Calculated properties

r2SCAN run on CsBiRe2O8 (space group P-3m1, No. 164), -3% equibiaxial strain in (0001) finished: cell length a = 5.737 Å, c-axis lattice parameter = 9.046 Å, density ρ = 5.424 g/cm³, avg. NN distance rNN = 1.940 Å, minimum first-shell coordination distance d_min of O = 1.747 Å, distance from O to its farthest first-shell neighbor = 1.776 Å
optB88-vdW run on iridium (Ir) (space group Fd-3m, No. 227) finished: density of states N(E) averaged over approximately EF ± 0.2 eV = 1.837 states/eV per atom, energy relative to fcc = 737.8 meV atom⁻¹
Stillinger-Weber (force field) run on CdZnS2 (space group P-4m2, No. 115), -3% uniaxial strain parallel to [100] finished: lowest q = 0 optical phonon frequency ν_opt (minus sign if imaginary) = 131.0 cm⁻¹
LDA run on Mo3ReS8 (space group Pm, No. 6), +0.8% equibiaxial strain in (001) finished: density of states N(E) averaged over approximately EF ± 0.4 eV = 0.252 states/eV per atom
PBE run on SnSi2O6 (space group C222, No. 21) finished: me* = 0.63 m_0
RPBE run on cubic Laves phase Be2Cu finished: atomic volume = 9.2 Å³/atom
PBEsol run on Fe3Co2Ni7 (space group P-4m2, No. 115), -1.2% equibiaxial strain in (001) finished: atomic volume = 10.5 Å³/atom
RPBE+SOC run on HfTa2C2Si (space group P-3m1, No. 164) finished: density of states N(E) averaged over approximately EF ± 0.2 eV = 0.566 states/eV per atom
PET-OMAD-S (machine-learned potential) run on BaSrGa10 (space group P6/mmm, No. 191) (remark: without LO-TO splitting) finished: highest optical phonon frequency at Γ = 207 cm⁻¹
MS2 run on Se (space group Pmma), +1.5% biaxial strain in the (010) plane finished: density of states N(E) averaged over approximately EF ± 0.2 eV = 0.506 states/eV per atom
LDA run on Bi2IrCoO6 (space group P4mm) finished: net spin moment = 0.23 μB per atom
rev-vdW-DF2 run on Hf3Pb3C4Ge2 (space group P3m1) finished: heat of formation = 0.51 eV/atom